Calculated properties

Q: What does ωB97M-V/SMD//B3LYP-D4 with no outer waters give for aqueous [Zn(C3H6NO3)(H2O)4]⁺ (octahedral, singlet, ligand bound by 1 amine N and 1 carboxyl O, protonated at alcohol O; ligand, in any protonation state: L-serinate)?
A: The Zn–O(carboxy) WBI is 0.13, the Wiberg bond order of the Zn–N(amine) bond is 0.15, the lowest Zn–OH2 Wiberg bond index is 0.09 and the maximum Zn–OH₂ Wiberg bond index is 0.11.

Task: estimate the ωB97M-V/SMD//B3LYP-D4 with no outer waters result for [Zn(C2O4)(H2O)4] in water (octahedral, singlet, ligand bound by 2 carboxyl O; ligand, in any protonation state: oxalate).
Answer: Zn–O(carboxy) WBI 0.13, lowest Zn–OH2 Wiberg bond index 0.10 and maximum Zn–OH₂ Wiberg bond index 0.11